First-principles data

According to PBE, a (110)-oriented surface of ZrHfN2 in P4/mmm, tetragonal (9.1 Å film) has a mean distance to the closest neighbouring atom of 2.219 Å, a height difference between the highest and lowest nuclei in the film of 7.012 Å and a closest atom–atom distance of 2.139 Å.
According to PBE0, HfTiO4 (hafnium titanate) in I4_1md, tetragonal has a calculated electronic band gap of 4.57 eV. In the lab, HfTiO4 (orthorhombic, Pbcn) shows an optical gap of 3.42 eV (nanostructure, nanocrystalline sputtered film, allowed indirect transition, optical transmission).